Computed values

PBEsol gives the neutral Zr<sub>Ti</sub> defect in TiZr<sub>2</sub>Mg (space group P4/mmm, no. 123) (36-atom cell, chemical potentials of the pure elements) an E<sub>f</sub> of 0.17 eV.

r2SCAN gives a neutral Sn vacancy (site 3 of 3) in Sr2Pt3AgSn4 (space group P-4m2) (30-atom cell) an electronic DOS in a window of about ±0.4 eV centered on the Fermi energy of 0.441 states/eV per atom.

MS-PBEl predicts that In2Ga3P4As (space group Cm) has a conduction-band effective mass of 0.08 m_0.

r2SCAN predicts that the (010) surface of Y2Sb (space group Pnma) (8.6 Å film) has a mean NN distance of 3.087 Å, a film thickness measured between the outermost atomic centers of 6.810 Å and a smallest interatomic separation of 3.022 Å.

r2SCAN+SOC predicts that a (110) slab of AlZnCuPd (space group F-43m, no. 216) (8.4 Å thick film) has an electronic DOS in a window of about ±0.2 eV centered on the Fermi energy of 0.328 states/eV per atom.

PBEsol predicts that MnFe8 (space group I4/mmm) has an electronic DOS in a window of about ±0.2 eV centered on the Fermi energy of 1.027 states/eV per atom, an electron spin polarization in an energy window around E<sub>F</sub> of 45.45 %, a polycrystalline shear modulus in the Voigt-Reuss-Hill approximation of 110.5 GPa, a Young's modulus E in the Hill approximation of 285.7 GPa, a C<sub>11</sub> of 324.6 GPa and a C<sub>12</sub> of 186.2 GPa.

r2SCAN predicts that GaRu<sub>6</sub>Ge (space group P-6m2, no. 187) has an E<sub>f</sub> of 0.10 eV/atom.

LDA gives the neutral La<sub>i</sub> defect in LaSrNaBr<sub>6</sub> (space group P3, no. 143) (27-atom cell, chemical potentials of the pure elements) (remark: doubtful: it includes the strain energy of another functional's geometry) an E<sub>f</sub> of 1.61 eV.

SCAN+rVV10 predicts that a (001) slab of BiPdAs (space group P2<sub>1</sub>3, no. 198) (12.7 Å thick film) has an electronic DOS in a window of about ±0.2 eV centered on the Fermi energy of 0.372 states/eV per atom.

PBEsol predicts that the (0001) surface of Ru3Co (space group P63/mmc) (4.2 Å film) has a mean NN distance of 2.463 Å, a film thickness measured between the outermost atomic centers of 1.992 Å and a smallest interatomic separation of 2.463 Å.

PBEsol gives a (100) slab of GaSrN (space group P4/nmm, no. 129) (3.8 Å thick film) a theoretical energy gap of 0.78 eV.

HSE06 gives a (001) film of ZnWO4 (about 8 Å thick ({101} on the underlying tetragonal axes), with Se for the outermost O) an ionisation energy of 6.29 eV.